First-principles data

formula  space group  case  theory  remark  result
α-quartz SiO2  P3221  Al on Si's site next to C on O's site  HSE06  Al_Si–C_O(0) is lower with its parts further apart  total spin moment for q = 0 1 Bohr magnetons
monoclinic zirconium(IV) oxide  -  complex of a substitutional Ge impurity at the Zr site and a substitutional Si impurity at the Zr site (GeZr–SiZr)  HSE06  some electrons of Ge_Zr–Si_Zr(-4) may be the host's own; a level of Ge_Zr–Si_Zr may be missing  total spin moment for q = -4 0 Bohr magnetons
rhombohedral perovskite lanthanum aluminium oxide  -  complex of an Al-site vacancy and an interstitial H atom (V(Al)–H(i))  HSE06  the host may rearrange around v_Al–H_i(0); a level of v_Al–H_i may be missing  total spin moment for q = 0 0 Bohr magnetons